Calculated properties

Q: What does hybrid DFT (HSE06) give for NaInSeS (space group R3m)?
A: The net moment is 0.00 μB/atom.